DFT results

According to r²SCAN, the (001) surface of MgHf2In3 (Cmmm) (ending in Hf2In over MgIn2 and, on the other side, ending in MgIn2 over Hf2In) has a surface energy γ̄ (mean of top and bottom surfaces) of 1.38 J m⁻² and a tensile surface stress averaged over both faces and all in-plane directions of 1.9 N/m. At the r2SCAN with HSE06 band edges level, F on O's site in Sr2V2O7 (C2/m) (site 4i at 0.37 0 0.71, in the growth that favours it most) shows a ΔH_f (E_F = E_VBM + E_g/2) of 1.06 eV.